Compound	Space group	System	Theory	Remark	Result
TaSi4C4Sn	P3m1	-	PBEsol	-	enthalpy of formation 0.16 eV/atom
HfAgGe	P-6m2	-	PBEsol	-	electronic DOS in a window of about ±0.2 eV centered on the Fermi energy 0.567 states/eV per atom; direction-averaged Drude plasma frequency 3.050 eV; intraband plasma frequency ω_p (E ∥ ab) 2.722 eV; ω_p ∥ c 3.616 eV; direction-averaged ρλ 18.76 10⁻¹⁶ Ω m²; ρλ perpendicular to the c-axis 25.15 10⁻¹⁶ Ω m²
Al2GeS	I-42d	under biaxial strain of -1.5% in the (110) plane	SG4	-	calculated E_g^dir 1.177 eV
3R-MoS2	-	+1.5% [11-20] uniaxial strain	HSE06+D3(BJ)	-	calculated E_g^dir 2.118 eV
YGaN2	P2/m	-	r2SCAN+D3(BJ)-ATM	-	hole effective mass (harmonic mean over directions) 0.420 mₑ
Na2Li2ZrO4	C2/m	-	r2SCAN+D3(BJ)-ATM	doubtful: it includes the strain energy of another functional's geometry	enthalpy of formation -2.54 eV/atom
GaInS2	R3m	-	PBEsol	-	enthalpy of formation -0.48 eV/atom
InGa5P3Sb3	P3m1	P = 1 GPa	r2SCAN	-	cell volume per atom 25.0 Å3/atom